Calculations on gaseous V(SiH3)Cl3 (name: trichloro(silyl)vanadium) with binary-encounter-Bethe (BEB) theory on Hartree-Fock orbitals with an ωB97M-V threshold (remark: not checked against measurements; Hartree-Fock's electronic state may differ from DFT's) yield a 70 eV total electron ionisation (EI) cross-section of 15.8 Å², a 100 eV total electron ionisation (EI) cross-section of 15.3 Å², a 200 eV total electron ionisation (EI) cross-section of 12.0 Å², a 500 eV total electron ionisation (EI) cross-section of 6.97 Å² and a 1000 eV total electron ionisation (EI) cross-section of 4.21 Å².

Calculations on gaseous SiH3(CH2Ph) (name: (benzyl)silane) with binary-encounter-Bethe (BEB) theory on Hartree-Fock orbitals with an ωB97M-V threshold (remark: not checked against measurements) yield a 70 eV total electron ionisation (EI) cross-section of 19.1 Å², a 100 eV total electron ionisation (EI) cross-section of 18.4 Å², a 200 eV total electron ionisation (EI) cross-section of 14.4 Å², a 500 eV total electron ionisation (EI) cross-section of 8.34 Å² and a 1000 eV total electron ionisation (EI) cross-section of 5.03 Å².

With binary-encounter-Bethe (BEB) theory on Hartree-Fock orbitals with an ωB97M-V threshold, we obtain for gaseous RuH(CO) (name: carbonylhydridoruthenium) (remark: not checked against measurements; Hartree-Fock's electronic state may differ from DFT's) a 70 eV total electron ionisation (EI) cross-section of 9.23 Å², a 100 eV total electron ionisation (EI) cross-section of 9.12 Å², a 200 eV total electron ionisation (EI) cross-section of 7.51 Å², a 500 eV total electron ionisation (EI) cross-section of 4.57 Å² and a 1000 eV total electron ionisation (EI) cross-section of 2.81 Å².

With binary-encounter-Bethe (BEB) theory on Hartree-Fock orbitals with an ωB97M-V threshold, we obtain for gaseous InFCl (name: chlorofluoroindium) (remark: not checked against measurements) a 70 eV total electron ionisation (EI) cross-section of 7.57 Å², a 100 eV total electron ionisation (EI) cross-section of 7.60 Å², a 200 eV total electron ionisation (EI) cross-section of 6.43 Å², a 500 eV total electron ionisation (EI) cross-section of 4.05 Å² and a 1000 eV total electron ionisation (EI) cross-section of 2.54 Å².

Calculations on gaseous SiCl2(NCO) (name: dichloro(isocyanato)silicon) with binary-encounter-Bethe (BEB) theory on Hartree-Fock orbitals with an ωB97M-V threshold (remark: not checked against measurements) yield a 70 eV total electron ionisation (EI) cross-section of 12.2 Å², a 100 eV total electron ionisation (EI) cross-section of 12.0 Å², a 200 eV total electron ionisation (EI) cross-section of 9.68 Å², a 500 eV total electron ionisation (EI) cross-section of 5.73 Å² and a 1000 eV total electron ionisation (EI) cross-section of 3.48 Å².

With binary-encounter-Bethe (BEB) theory on Hartree-Fock orbitals with an ωB97M-V threshold, we obtain for gaseous ZnCl(NC4H8) (name: chloro(pyrrolidino)zinc) (remark: not checked against measurements) a 70 eV total electron ionisation (EI) cross-section of 17.6 Å², a 100 eV total electron ionisation (EI) cross-section of 17.3 Å², a 200 eV total electron ionisation (EI) cross-section of 14.1 Å², a 500 eV total electron ionisation (EI) cross-section of 8.56 Å² and a 1000 eV total electron ionisation (EI) cross-section of 5.31 Å².

Calculations on gaseous SiFBr2 (name: dibromofluorosilyl radical) with binary-encounter-Bethe (BEB) theory on Hartree-Fock orbitals with an ωB97M-V threshold (remark: not checked against measurements) yield a 70 eV total electron ionisation (EI) cross-section of 10.9 Å², a 100 eV total electron ionisation (EI) cross-section of 10.5 Å², a 200 eV total electron ionisation (EI) cross-section of 8.12 Å², a 500 eV total electron ionisation (EI) cross-section of 4.70 Å² and a 1000 eV total electron ionisation (EI) cross-section of 2.83 Å².

With binary-encounter-Bethe (BEB) theory on Hartree-Fock orbitals with an ωB97M-V threshold, we obtain for gaseous NC4H8 (name: the neutral radical of the pyrrolidino ligand) (remark: not checked against measurements) a 70 eV total electron ionisation (EI) cross-section of 11.6 Å², a 100 eV total electron ionisation (EI) cross-section of 11.4 Å², a 200 eV total electron ionisation (EI) cross-section of 9.16 Å², a 500 eV total electron ionisation (EI) cross-section of 5.41 Å² and a 1000 eV total electron ionisation (EI) cross-section of 3.29 Å².

With binary-encounter-Bethe (BEB) theory on Hartree-Fock orbitals with an ωB97M-V threshold, we obtain for gaseous BHBr (name: bromohydridoboron) (remark: not checked against measurements) a 70 eV total electron ionisation (EI) cross-section of 6.38 Å², a 100 eV total electron ionisation (EI) cross-section of 5.97 Å², a 200 eV total electron ionisation (EI) cross-section of 4.46 Å², a 500 eV total electron ionisation (EI) cross-section of 2.50 Å² and a 1000 eV total electron ionisation (EI) cross-section of 1.48 Å².

With binary-encounter-Bethe (BEB) theory on Hartree-Fock orbitals with an ωB97M-V threshold, we obtain for gaseous ZnEt(OMe) (name: ethyl(methoxo)zinc) (remark: not checked against measurements) a 70 eV total electron ionisation (EI) cross-section of 12.6 Å², a 100 eV total electron ionisation (EI) cross-section of 12.6 Å², a 200 eV total electron ionisation (EI) cross-section of 10.5 Å², a 500 eV total electron ionisation (EI) cross-section of 6.54 Å² and a 1000 eV total electron ionisation (EI) cross-section of 4.10 Å².

Calculations on gaseous SiH2(OH) (name: dihydrido(hydroxo)silicon) with binary-encounter-Bethe (BEB) theory on Hartree-Fock orbitals with an ωB97M-V threshold (remark: not checked against measurements) yield a 70 eV total electron ionisation (EI) cross-section of 5.69 Å², a 100 eV total electron ionisation (EI) cross-section of 5.50 Å², a 200 eV total electron ionisation (EI) cross-section of 4.33 Å², a 500 eV total electron ionisation (EI) cross-section of 2.53 Å² and a 1000 eV total electron ionisation (EI) cross-section of 1.53 Å².

Calculations on gaseous InCl2(dmae) (name: dichloro(2-dimethylaminoethoxo)indium) with binary-encounter-Bethe (BEB) theory on Hartree-Fock orbitals with an ωB97M-V threshold (remark: not checked against measurements) yield a 70 eV total electron ionisation (EI) cross-section of 22.3 Å², a 100 eV total electron ionisation (EI) cross-section of 22.1 Å², a 200 eV total electron ionisation (EI) cross-section of 18.1 Å², a 500 eV total electron ionisation (EI) cross-section of 10.9 Å² and a 1000 eV total electron ionisation (EI) cross-section of 6.69 Å².